DFT results

Q: What does transition-state theory on HSE06-D3(BJ)//r2SCAN+rVV10 give for the reaction pyridine → C5H4N* + H* (by C-H scission) on a-WO3 surface (4.1 OH nm⁻²) representing the native oxide of tungsten (cell footprint 1.46 nm², gas pressure set to 10 Pa) (remark: r2SCAN+rVV10 missed its lab check on sticking probabilities; a lower path may exist; one patch of a glass that a learned potential made; the product can fall back, so it assumes a further step that takes 1 s; with estimated vibrations)?
A: The log10 of the net rate per site in s⁻¹ at 150 °C, for this reaction in the absence of competing ones is -19.8, the log10 of the net rate per site in s⁻¹ at 250 °C, for this reaction in the absence of competing ones is -17.8, the log10 of the net rate per site in s⁻¹ at 350 °C, for this reaction in the absence of competing ones is -16.9 and the log10 of the net rate per site in s⁻¹ at 450 °C, for this reaction in the absence of competing ones is -16.3.

Task: estimate the transition-state theory on r2SCAN+rVV10 result for the reaction O-H* + MoO2Br2 → O-MoOBr2(OH)* on Cu2O(100) with 5.6×10¹⁴ cm⁻² bridging OH (copper native oxide model) (cell footprint 1.43 nm², gas pressure set to 10 Pa) (remark: this method missed its lab check on sticking probabilities; an electron probably moves on adsorption; the product can fall back, so it assumes a further step that takes 1 s; with estimated vibrations).
Answer: log10 of the net rate per site in s⁻¹ at 150 °C, for this reaction in the absence of competing ones -0.3, log10 of the net rate per site in s⁻¹ at 250 °C, for this reaction in the absence of competing ones 1.8, log10 of the net rate per site in s⁻¹ at 350 °C, for this reaction in the absence of competing ones 1.2 and log10 of the net rate per site in s⁻¹ at 450 °C, for this reaction in the absence of competing ones -0.5

Task: estimate the transition-state theory on optB88-vdW//r2SCAN+rVV10 result for the reaction N-H* + Hf(NMe2)4 → N-Hf(NMe2)3* + HNMe2 (Hf(NMe2)4 = tetrakis(dimethylamido)hafnium) at a full inhibitor layer of acetylacetone (enol) (bound by Hacac + NH2* → C5H7O2* + NH3; 3.4 per nm²), less one molecule per cell, on amorphous Si3N4 with 4.3 NH2 and 4.3 NH per nm² (1.16 nm² cell, gas at 10 Pa) (remark: not checked against measurements; its edge-sharing tetrahedra may be unusually reactive; one patch of a glass that a learned potential made; the slab has a lower form; with estimated vibrations).
Answer: log10 of the net rate per site in s⁻¹ at 150 °C, for this reaction in the absence of competing ones -18.6, log10 of the net rate per site in s⁻¹ at 250 °C, for this reaction in the absence of competing ones -16.3 and log10 of the net rate per site in s⁻¹ at 350 °C, for this reaction in the absence of competing ones -14.7

Q: What does transition-state theory on optB88-vdW//r2SCAN+rVV10 give for the reaction O-H* + MoCl5 → O-MoCl4* + HCl at a full inhibitor layer of 3-hexyne (bound by hexyne + H* → C6H11*; 2.7 per nm²) on amorphous TiO2 with 4.1 OH per nm² (1.46 nm² cell, gas at 10 Pa) (remark: not checked against measurements; from a constrained structure, not a true saddle; one patch of a glass that a learned potential made; with estimated vibrations)?
A: The log10 of the net rate per site in s⁻¹ at 250 °C, for this reaction in the absence of competing ones is -0.7, the log10 of the net rate per site in s⁻¹ at 400 °C, for this reaction in the absence of competing ones is -0.9 and the log10 of the net rate per site in s⁻¹ at 550 °C, for this reaction in the absence of competing ones is -1.0.

Q: What does transition-state theory on r2SCAN+rVV10 give for the reaction C5H14NSi* + H2 → SiMe3(NMe2) + H* at a full inhibitor layer of (dimethylamino)trimethylsilane (bound by SiMe3(NMe2) → SiC5H14N* + ½ H2; 1.9 per nm²) on bare Ru(0001) (1.57 nm² cell, gas at 10 Pa) (remark: this method missed its lab check on layers' densities and losses; a barrierless path may exist; includes a rearrangement of the surface; the adsorbed molecule has a nearly broken bond; the loss may only thin the layer)?
A: The log10 of the net rate per site in s⁻¹ at 150 °C, for this reaction in the absence of competing ones is -1.6, the log10 of the net rate per site in s⁻¹ at 250 °C, for this reaction in the absence of competing ones is 2.4, the log10 of the net rate per site in s⁻¹ at 350 °C, for this reaction in the absence of competing ones is 3.7 and the log10 of the net rate per site in s⁻¹ at 450 °C, for this reaction in the absence of competing ones is 3.8.

Task: estimate the transition-state theory on ωB97M-V//r2SCAN+rVV10 result for the reaction O-H* + MoO2Cl2 → O-MoO2Cl* + HCl at a full inhibitor layer of hexanethiol (bound by HexSH + OH* → C6H13S* + H2O; 4.5 per nm²) on OH-terminated amorphous Al2O3 (7.2 OH nm⁻²) (cell footprint 1.11 nm², gas pressure set to 10 Pa) (remark: not checked against measurements; one patch of a glass that a learned potential made; the slab has a lower form; with estimated vibrations).
Answer: log10 of the net rate per site in s⁻¹ at 250 °C, for this reaction in the absence of competing ones -11.4, log10 of the net rate per site in s⁻¹ at 400 °C, for this reaction in the absence of competing ones -8.9 and log10 of the net rate per site in s⁻¹ at 550 °C, for this reaction in the absence of competing ones -7.3

Q: What does transition-state theory on rev-vdW-DF2//r2SCAN+rVV10 give for the reaction HfCp(NMe2)3 → Hf(C5H5)(NMe2)2* + NMe2* (HfCp(NMe2)3 = (cyclopentadienyl)tris(dimethylamido)hafnium) at a full inhibitor layer of 1-hexyne (bound by BuCCH → C6H9* + ½ H2; 5.4 per nm²) on clean tungsten (110) surface (cell footprint 1.48 nm², gas pressure set to 10 Pa) (remark: not checked against measurements; from a constrained structure, not a true saddle; the final products' energy is unknown; with estimated vibrations)?
A: The log10 of the net rate per site in s⁻¹ at 150 °C, for this reaction in the absence of competing ones is -120.5, the log10 of the net rate per site in s⁻¹ at 250 °C, for this reaction in the absence of competing ones is -98.8 and the log10 of the net rate per site in s⁻¹ at 350 °C, for this reaction in the absence of competing ones is -84.1.

Q: What does transition-state theory on r2SCAN+rVV10 give for the reaction BuPO3H2 → O2P(OH)Bu* + H* (by O-H scission; BuPO3H2 = butylphosphonic acid) on OH-terminated disordered RuO2 layer on Ru(0001) at 3.8 OH/nm², modelling native ruthenium oxide (cell footprint 1.57 nm², gas pressure set to 10 Pa) (remark: this method missed its lab check on sticking probabilities; a lower path may exist; a lower, reacted state exists; a structure isn't fully relaxed; one patch of a glass that a learned potential made; the product can fall back, so it assumes a further step that takes 1 s)?
A: The log10 of the net rate per site in s⁻¹ at 150 °C, for this reaction in the absence of competing ones is -2.1, the log10 of the net rate per site in s⁻¹ at 250 °C, for this reaction in the absence of competing ones is -1.8, the log10 of the net rate per site in s⁻¹ at 350 °C, for this reaction in the absence of competing ones is -1.7 and the log10 of the net rate per site in s⁻¹ at 450 °C, for this reaction in the absence of competing ones is -2.8.